Simulation summary

FePd2Zn in P4/mmm | r2SCAN meta-GGA | ε_2^inter(3 eV): 14 | ε_2^inter(5 eV): 5.7
SrCa2YPd in P4/mmm | r2SCAN meta-GGA | ε_2^inter(3 eV): 3.4 | ε_2^inter(5 eV): 2.8
tetragonal Ti4WIr3 intermetallic in P4/mmm | r2SCAN meta-GGA | ε_2^inter(0.5 eV): 53 | ε_2^inter(0.75 eV): 46 | ε_2^inter(1 eV): 38 | ε_2^inter(1.25 eV): 36 | ε_2^inter(1.5 eV): 35 | ε_2^inter(2 eV): 23
monoclinic Pd5ZnAl6 intermetallic in P2/m | r2SCAN meta-GGA | ε_2^inter(3 eV): 11 | ε_2^inter(5 eV): 5.8